DFT results

When holes in Bi₂(SO₄)₃ [C2/c] is calculated with HSE06 with spin–orbit coupling, the thermoelectric power (TEP) at 900 K with doping of 1e+18 per cubic centimetre is 807 μV/K, the thermoelectric power (TEP) at 900 K with doping of 1e+19 per cubic centimetre is 609 μV/K, the thermoelectric power (TEP) at 900 K with doping of 1e+20 per cubic centimetre is 410 μV/K and the thermoelectric power (TEP) at 900 K with doping of 1e+21 per cubic centimetre is 210 μV/K.
When BaMn(BO₃)₂ [R3̄] (at 600 K) is calculated with r²SCAN+U, the single-grain lattice thermal conductivity κl (a axis, 100 nm grain) is 3.5 W m-1 K-1, the intragrain lattice thermal conductivity along b for a grain size of 100 nm is 3.5 W m-1 K-1 and the single-grain lattice thermal conductivity κl (c axis, 100 nm grain) is 1.1 W m-1 K-1.